## GdSbO4 (P2/c, no. 13)
HISS results
volume: 12.8 Å^3/atom